{"compound": "silicon carbide", "space_group": "P3m1", "system": "+3% biaxial strain in the (11-20) plane", "method": "PBEsol", "lowest optical phonon at the zone centre (negative if imaginary) [cm⁻¹]": 159.3}
{"compound": "MgNiP", "space_group": "P-6m2", "method": "PBEsol", "elastic constant C13 [GPa]": 53.66, "elastic constant C33 [GPa]": 107.5, "elastic constant C44 [GPa]": 30.44, "Poisson's ratio (Hill average)": 0.306, "longitudinal speed of sound in a polycrystal [km/s]": 6.247, "transverse speed of sound in a polycrystal [km/s]": 3.300}